Calculated properties

According to vdW-DF-C09, a film, in (0001) orientation, of Mn3Sn (about 8 Å thick) has a vacuum work function of 4.4 eV.